BN [No. 216], ruthenium interstitial migration, path: the lowest for long-range travel, charge +2 | r2SCAN (remark: not checked against measurements) | migration barrier at a hydrostatic volume change of -1.5% 3.605 eV | migration barrier at a hydrostatic volume change of +1.5% 3.721 eV | migration barrier at -2% biaxial strain in the (001) plane in the most favourable orientation 3.407 eV | migration barrier at +2% biaxial strain in the (001) plane in the most favourable orientation 3.573 eV | migration barrier at -1% strain under uniaxial stress along [110] in the most favourable orientation 3.750 eV | migration barrier at +1% strain under uniaxial stress along [110] in the most favourable orientation 3.754 eV
monoclinic HfO2, sulfur interstitial migration, path: the lowest for long-range travel within one plane, charge +2 | r2SCAN (remark: a rival form or path lies close; not checked against measurements) | migration barrier at a hydrostatic volume change of -1.5% 2.709 eV | migration barrier at a hydrostatic volume change of +1.5% 2.305 eV | migration barrier at -2% biaxial strain in the (001) plane 2.165 eV | migration barrier at +2% biaxial strain in the (001) plane 2.533 eV | migration barrier at -1% strain under uniaxial stress along [100] 2.561 eV | migration barrier at +1% strain under uniaxial stress along [100] 2.437 eV
β-N4Si3, carbon interstitial migration, path: the lowest for long-range travel along one line, charge -2 | r2SCAN (remark: not checked against measurements) | migration barrier at a hydrostatic volume change of -1.5% 1.609 eV | migration barrier at a hydrostatic volume change of +1.5% 1.694 eV | migration barrier at -2% biaxial strain in the (001) plane 1.532 eV | migration barrier at +2% biaxial strain in the (001) plane 1.753 eV | migration barrier at -1% strain under uniaxial stress along [100] in the most favourable orientation 1.613 eV | migration barrier at +1% strain under uniaxial stress along [100] in the most favourable orientation 1.691 eV
body-centered cubic Ta, vacancy-assisted diffusion of substitutional magnesium on tantalum sites, path: the lowest for long-range travel | PBEsol (remark: a rival form or path lies close; this method missed its lab check) | migration barrier at a hydrostatic volume change of -1.5% 0.791 eV | migration barrier at a hydrostatic volume change of +1.5% 0.775 eV | migration barrier at -2% biaxial strain in the (110) plane in the most favourable orientation 0.693 eV | migration barrier at +2% biaxial strain in the (110) plane in the most favourable orientation 0.658 eV | migration barrier at -1% strain under uniaxial stress along [100] in the most favourable orientation 0.777 eV | migration barrier at +1% strain under uniaxial stress along [100] in the most favourable orientation 0.777 eV
wurtzite OZn [No. 186], vacancy-assisted diffusion of substitutional gallium on zinc sites, path: the lowest for long-range travel within one plane, charge -1 | r2SCAN (remark: a rival form or path lies close; not checked against measurements) | migration barrier at a hydrostatic volume change of -1.5% 1.419 eV | migration barrier at a hydrostatic volume change of +1.5% 1.584 eV | migration barrier at -2% biaxial strain in the (001) plane 1.309 eV | migration barrier at +2% biaxial strain in the (001) plane 1.708 eV | migration barrier at -1% strain under uniaxial stress along [100] in the most favourable orientation 1.417 eV | migration barrier at +1% strain under uniaxial stress along [100] in the most favourable orientation 1.484 eV
α-Al2O3, ruthenium interstitial migration, path: the lowest for long-range travel within one plane, charge +1 | r2SCAN (remark: a rival form or path lies close; the supercell may bias an open shell's anisotropy; not checked against measurements) | migration barrier at a hydrostatic volume change of -1.5% 2.887 eV | migration barrier at a hydrostatic volume change of +1.5% 2.691 eV | migration barrier at -2% biaxial strain in the (001) plane 2.737 eV | migration barrier at +2% biaxial strain in the (001) plane 2.740 eV | migration barrier at -1% strain under uniaxial stress along [100] in the most favourable orientation 2.759 eV | migration barrier at +1% strain under uniaxial stress along [100] in the most favourable orientation 2.746 eV
hcp Co [No. 194], vacancy-assisted diffusion of substitutional zinc on cobalt sites, path: the lowest for long-range travel within one plane | RPBE (remark: a rival form or path lies close; this method missed its lab check) | migration barrier at a hydrostatic volume change of -1.5% 0.946 eV | migration barrier at a hydrostatic volume change of +1.5% 0.883 eV | migration barrier at -2% biaxial strain in the (001) plane 0.998 eV | migration barrier at +2% biaxial strain in the (001) plane 0.782 eV | migration barrier at -1% strain under uniaxial stress along [100] in the most favourable orientation 0.889 eV | migration barrier at +1% strain under uniaxial stress along [100] in the most favourable orientation 0.876 eV
α-quartz SiO2 [P3221], Ge migration by the interstitial mechanism, path: the lowest for long-range travel along one line, charge +2 | r2SCAN (remark: not checked against measurements) | migration barrier at a hydrostatic volume change of -1.5% 0.106 eV | migration barrier at a hydrostatic volume change of +1.5% 0.112 eV | migration barrier at -2% biaxial strain in the (001) plane 0.104 eV | migration barrier at +2% biaxial strain in the (001) plane 0.119 eV | migration barrier at -1% strain under uniaxial stress along [100] in the most favourable orientation 0.098 eV | migration barrier at +1% strain under uniaxial stress along [100] in the most favourable orientation 0.083 eV
zinc-blende GaP [No. 216], aluminum interstitial migration, path: the lowest for long-range travel, charge +1 | r2SCAN (remark: a rival form or path lies close; not checked against measurements) | migration barrier at a hydrostatic volume change of -1.5% 1.340 eV | migration barrier at a hydrostatic volume change of +1.5% 1.295 eV | migration barrier at -2% biaxial strain in the (001) plane in the most favourable orientation 1.322 eV | migration barrier at +2% biaxial strain in the (001) plane in the most favourable orientation 1.253 eV | migration barrier at -1% strain under uniaxial stress along [110] in the most favourable orientation 1.294 eV | migration barrier at +1% strain under uniaxial stress along [110] in the most favourable orientation 1.272 eV
body-centered cubic Mo, helium interstitial migration, path: the lowest for long-range travel | PBEsol (remark: this method missed its lab check) | migration barrier at a hydrostatic volume change of -1.5% 0.073 eV | migration barrier at a hydrostatic volume change of +1.5% 0.061 eV | migration barrier at -2% biaxial strain in the (110) plane in the most favourable orientation 0.057 eV | migration barrier at +2% biaxial strain in the (110) plane in the most favourable orientation 0.023 eV | migration barrier at -1% strain under uniaxial stress along [100] in the most favourable orientation 0.065 eV | migration barrier at +1% strain under uniaxial stress along [100] in the most favourable orientation 0.055 eV
3C-CSi [No. 216], platinum interstitial migration, path: the lowest for long-range travel, charge 0 | r2SCAN (remark: not checked against measurements) | migration barrier at a hydrostatic volume change of -1.5% 2.212 eV | migration barrier at a hydrostatic volume change of +1.5% 2.180 eV | migration barrier at -2% biaxial strain in the (001) plane in the most favourable orientation 2.184 eV | migration barrier at +2% biaxial strain in the (001) plane in the most favourable orientation 2.107 eV | migration barrier at -1% strain under uniaxial stress along [110] in the most favourable orientation 2.204 eV | migration barrier at +1% strain under uniaxial stress along [110] in the most favourable orientation 2.094 eV
quartz-type GeO2, lithium interstitial migration, path: the lowest for long-range travel along one line, charge +1 | r2SCAN (remark: not checked against measurements) | migration barrier at a hydrostatic volume change of -1.5% 0.203 eV | migration barrier at a hydrostatic volume change of +1.5% 0.196 eV | migration barrier at -2% biaxial strain in the (001) plane 0.218 eV | migration barrier at +2% biaxial strain in the (001) plane 0.182 eV | migration barrier at -1% strain under uniaxial stress along [100] in the most favourable orientation 0.183 eV | migration barrier at +1% strain under uniaxial stress along [100] in the most favourable orientation 0.188 eV